Calculated properties

When Hg4Se3S (space group P-43m) is calculated with GGA-PBEsol, the bulk modulus K is 53 GPa.
We ran PET-OMAD-S (machine-learned potential) on NbCu2Al intermetallic (space group Fm-3m) and found that its bulk modulus K is 147 GPa.
We ran GGA-PBEsol on wurtzite ZnTe (space group P63mc) and found that its bulk modulus K is 50 GPa. Measurements on ZnTe (cubic ZnS type, F-43m) find a bulk modulus of 51 GPa (mean cation polyhedral modulus, equals crystal's by symmetry).
We ran GGA-PBEsol on Ca3Ag (space group Pm-3m) and found that its bulk modulus K is 25 GPa.
When the titanium tungsten aluminum carbide TiW3Al2C2 (space group P3m1) is calculated with SevenNet-l3i5 (machine-learned potential), the bulk modulus K is 180 GPa.
We ran GGA-PBEsol on Al4As3Sb (space group I-42m) and found that its bulk modulus K is 67 GPa.
When matlockite-type CaFCl is calculated with PET-OMAD-S (machine-learned potential), the bulk modulus K is 58 GPa.
When AlBaGeH (space group P3m1) (under 8 GPa) is calculated with GGA-PBEsol, the bulk modulus K is 81 GPa.
When Heusler AlPd2Sc is calculated with PET-OMAD-S (machine-learned potential), the bulk modulus K is 133 GPa.
When LaPb3 intermetallic (space group Pm-3m) (under 2 GPa) is calculated with GGA-PBEsol, the bulk modulus K is 64 GPa.
We ran GGA-PBEsol on the sodium lithium cobalt oxide NaLiCo2O4 (space group R-3m) (superlattice with a 1 + 1 repeat) and found that its bulk modulus K is 155 GPa.
We ran LDA on Heusler ScCu2In (space group Fm-3m) and found that its bulk modulus K is 124 GPa.
We ran GGA-PBEsol on L21 AlPd2Ti and found that its bulk modulus K is 176 GPa.
When GaBP2 (space group R3m) (+1.8% shear strain between [0001] and [1-100]) is calculated with GGA-PBEsol, the bulk modulus K is 112 GPa.
We ran GGA-PBEsol on the sodium lithium bromide Na3LiBr4 (space group Pm-3m) and found that its bulk modulus K is 23 GPa.
When WTa2CN2 (space group P3m1) is calculated with GGA-PBEsol, the bulk modulus K is 372 GPa.